We ran r²SCAN on SrAu2ZnGe (space group Imm2) and found that its EFG V_zz (Sr) is -2.16 ×10²¹ V/m², its (V_xx − V_yy)/V_zz at the Sr site is 0.28, its size of the Sr NMR quadrupolar coupling C_Q is 15.9 MHz, its highest Sr NQR frequency is 2.64 MHz, its EFG V_zz (Zn) is 1.34 ×10²¹ V/m² and its (V_xx − V_yy)/V_zz at the Zn site is 0.50.

When monoclinic La2C2Se (space group C2/c, No. 15) is calculated with r²SCAN, the EFG V_zz (Se) is -1.20 ×10²¹ V/m² and the (V_xx − V_yy)/V_zz at the Se site is 0.39.

When monoclinic In2Zr3Te6 (space group C2/m, No. 12) is calculated with r2SCAN+rVV10, the EFG V_zz (In) is -2.38 ×10²¹ V/m², the (V_xx − V_yy)/V_zz at the In site is 0.08, the size of the In NMR quadrupolar coupling C_Q is 44.4 MHz and the highest In NQR frequency is 7.40 MHz.

We ran r²SCAN on BaTc2F11 (space group I4/mcm) and found that its EFG V_zz (Ba) is 3.87 ×10²¹ V/m², its (V_xx − V_yy)/V_zz at the Ba site is 0.06, its size of the Ba NMR quadrupolar coupling C_Q is 22.1 MHz, its highest Ba NQR frequency is 11.0 MHz, its EFG V_zz (Tc) is -12.2 ×10²¹ V/m² and its (V_xx − V_yy)/V_zz at the Tc site is 0.76.

When tetragonal MgRhGe (space group P4/nmm, No. 129) is calculated with r²SCAN, the EFG V_zz (Mg) is -1.34 ×10²¹ V/m², the (V_xx − V_yy)/V_zz at the Mg site is 0.00, the size of the Mg NMR quadrupolar coupling C_Q is 6.46 MHz, the highest Mg NQR frequency is 1.94 MHz, the EFG V_zz (Rh) is 1.03 ×10²¹ V/m² and the (V_xx − V_yy)/V_zz at the Rh site is 0.00.

When rhombohedral Cs3PbCe3Te8 (space group R-3m, No. 166) is calculated with r2SCAN+rVV10, the EFG V_zz (Cs) is -7.96 ×10²¹ V/m², the (V_xx − V_yy)/V_zz at the Cs site is 0.75, the size of the Cs NMR quadrupolar coupling C_Q is 0.661 MHz, the highest Cs NQR frequency is 0.133 MHz, the EFG V_zz (Pb) is -4.00 ×10²¹ V/m² and the (V_xx − V_yy)/V_zz at the Pb site is 0.43.

When tetragonal CaPd12Bi3 (space group P4/mmm, No. 123) is calculated with r²SCAN, the EFG V_zz (Ca) is 0.73 ×10²¹ V/m², the (V_xx − V_yy)/V_zz at the Ca site is 0.00, the size of the Ca NMR quadrupolar coupling C_Q is 0.724 MHz and the highest Ca NQR frequency is 0.155 MHz.

We ran r2SCAN+rVV10 on Rb2PbBr3Cl (space group Immm) and found that its EFG V_zz (Rb) is -1.98 ×10²¹ V/m², its (V_xx − V_yy)/V_zz at the Rb site is 0.20, its size of the Rb NMR quadrupolar coupling C_Q is 6.39 MHz, its highest Rb NQR frequency is 3.21 MHz, its EFG V_zz (Pb) is -6.26 ×10²¹ V/m² and its (V_xx − V_yy)/V_zz at the Pb site is 0.72.